Within r2SCAN, a neutral Mg vacancy in MgHgTe2 [R3m] (28-atom cell) is found to have a mean outward displacement of first-shell atoms from the defect site of -0.203 Å and a greatest distance moved by any host atom of 0.295 Å.
Within PBE+D3(BJ), ZrHf₂S₄TeSe [Cm] (remark: doubtful) is found to have an average electron effective mass of 0.52 m₀.
Within Stillinger-Weber (force field), ZnHg₃Se₂TeS [Pm] is found to have an arithmetic mean of the Voigt and Reuss shear moduli of 20.21 GPa, a Young's modulus (Voigt–Reuss–Hill average) of 54.23 GPa, a highest Gamma-point phonon wavenumber of the calculated cell of 383.5 cm^-1, an excess enthalpy over a mechanical mixture of Pm Hg₃ZnSe₂Te₂ and Pm Hg₃ZnSe₂S₂ of 11.98 meV per atom, a Poisson's ratio from the Hill-averaged bulk and shear moduli of 0.342 and a polycrystalline longitudinal sound velocity of 3.341 km s⁻¹.
Within rev-vdW-DF2, a neutral sodium vacancy (VNa) in Na₂O (sodium oxide) [Fm3̄m] (cell size N_atoms = 48) is found to have a total magnetization of the cell of 0.998 μ_B and a largest on-site spin moment of 0.107 μ_B.
A neutral gallium-on-copper antisite defect (GaCu) in stannite GaZn₂CuSe₄ [I4̄2m] (cell size N_atoms = 32) was studied in PBEsol, where its mean outward displacement of first-shell atoms from the defect site equals 0.208 Å and its greatest distance moved by any host atom equals 0.212 Å.
Nitrogen-site carbon (CN) (site 5 of 6) in LaBN₂ [P1̄] (1-in-12 replacement) was studied in PBEsol, where its total magnetization of the cell equals 1 μ_B and its largest on-site spin moment equals 0.245 μ_B.
Within GFN1-xTB (tight binding), a neutral Mo vacancy in a sheet of WMoS4 (36-atom cell) (remark: doubtful) is found to have a theoretical largest gap near EF of 0.578 eV.
Within PBE, Ge2SnN4 [R3m] is found to have a V/N of 11.4 Å³/atom.
SnSi₂ [P3m1] was studied in optB88-vdW, where its theoretical HOMO-LUMO energy gap ΔEHL equals 0.053 eV.
Aluminum-site tin (SnAl) in AlInSc₂N₄ [Pmm2] (1-in-4 replacement) was studied in PBEsol, where its substitution energy E_sub equals 3.45 eV.
Within r2SCAN, NiCoB [Ima2] is found to have a net spin moment of 0.50 μB/atom.
Within PBE+D3(BJ), MoSeTe [Pm] is found to have an average interlayer spacing of 6.563 Å.